DFT results

When the point defect Zn_Ti in rutile TiO2 (charge -1, spin 1/2, about Cs symmetry, nucleus: Zn with 6 O at 2.05 to 2.11 Å, part of the defect, 2.11 Å from the atom with the most spin) is calculated with DD-PBE0 on HSE06 geometries (remark: this charge is never the stable one), the C_Q(⁶⁷Zn) is 5.53 MHz and the net unpaired spin inside the atomic Voronoi polyhedron is 0.000 electrons.